First-principles data

rock-salt InN [Fm-3m] was studied in DFT (LDA) (remark: doubtful: it includes the strain energy of another functional's geometry), where its formation energy equals 0.00 eV/atom. In the lab, InN (P63mc) shows a formation enthalpy of -4.8 kcal/mol (298 K).

In₂Rh₄CaBa [P2/m, no. 10] was studied in SG4 (remark: doubtful: it includes the strain energy of another functional's geometry), where its formation energy equals -0.21 eV/atom.

Within RPA@r2SCAN, InAl3P4 [P3m1] is found to have a formation energy of -0.67 eV/atom.

Sn₅S₂SeTe₂ [R3̄m, no. 166] was studied in SevenNet-0 (machine-learned potential), where its formation energy equals -0.37 eV/atom.

Al₅CuMn₄ [P4/mmm, no. 123] was studied in DFT-r2SCAN, where its formation energy equals -0.31 eV/atom.

Within DFT-PBEsol, Ca2HfBiO6 [R3] is found to have a formation energy of -2.67 eV/atom.

LaLuAsBi [R3m] was studied in MACE-MPA-0 (machine-learned potential), where its formation energy equals -1.18 eV/atom.

Within rev-vdW-DF2, TaMoS2Se2 [R3m] is found to have a formation energy of -0.94 eV/atom.

W2CoPt4Cu [P4/mmm] was studied in SevenNet-0 (machine-learned potential), where its formation energy equals -0.18 eV/atom.

BiIn₄Te₃ [I4/mmm, no. 139] was studied in PET-MAD-S 1.6 (machine-learned potential), where its formation energy equals -0.33 eV/atom.

ScPd₂Te₃ [P3̄m1, no. 164] was studied in rVV10 (remark: doubtful: it includes the strain energy of another functional's geometry), where its formation energy equals -0.44 eV/atom.

MoOBr₄ [I4, no. 79] was studied in rev-vdW-DF2, where its formation energy equals -1.09 eV/atom.